lead sulfide, 2D sheet by HSE06@PBE → computed Eg^dir 2.103 eV